Simulation summary

Crystal	Symmetry	Case	Method	Result
rhombohedral lead tungsten oxide Pb3WO6	R3, no. 146	-	r2SCAN meta-GGA	total magnetic moment per atom 0.00 Bohr magnetons per atom
orthorhombic strontium manganese hafnium oxide SrMnHf2O6	Pmn21, no. 31	-	r2SCAN+U	computed min. direct gap 4.46 eV
orthorhombic cesium copper nickel fluoride CsCu2NiF9	Cmmm, no. 65	-	r2SCAN meta-GGA	total magnetic moment per atom 0.00 Bohr magnetons per atom
tetragonal RbPt2In2 intermetallic	I4/mmm, no. 139	no spin	r2SCAN meta-GGA	shear modulus 21 GPa; modulus of elasticity 57 GPa
tetragonal cesium cadmium chromium chloride Cs2CdCrCl6	I4/mmm, no. 139	-	r2SCAN+U+rVV10	total magnetic moment per atom 0.40 Bohr magnetons per atom
monoclinic C3CoS6Ta6	C2/m, no. 12	-	r2SCAN meta-GGA	mean atomic volume 15.0 Å³/atom
Al3Cr2O5(OH)5	Cm	-	DFT (PBE)	formation enthalpy -2.00 eV/atom
cubic RuPtBe2 intermetallic	Fm-3m, no. 225	-	r2SCAN meta-GGA	bulk modulus B 235 GPa
CoTe6Br3	R-3c	-	DFT (PBE)	mean atomic volume 34.6 Å³/atom
orthorhombic Cs2InBi intermetallic	Pbcm, no. 57	-	r2SCAN meta-GGA	formation enthalpy -0.47 eV/atom
triclinic C4H2NBr2	P-1, no. 2	no spin	r2SCAN+D4	mean atomic volume 16.4 Å³/atom
rhombohedral IrLaLiMgO6	R3, no. 146	-	r2SCAN meta-GGA	density 6.58 g/cm3; cohesion energy 5.31 eV/atom